(100) Mn3B4 surface (space group Immm), 5.8 Å film by r2SCAN meta-GGA (remark: doubtful) => work function 4.48 eV
Hf2Pt (space group Fd-3m) by r²SCAN+SOC (remark: doubtful: it includes the strain energy of another functional's geometry) => formation energy -0.86 eV/atom
(110) AgCu9 surface (space group Pmmm), 4.2 Å film by WC => density of states within about 0.2 eV of the Fermi level 0.279 states/eV per atom
NbIr2 (space group I41/amd) by OFR2 => density of states within about 0.4 eV of the Fermi level 0.600 states/eV per atom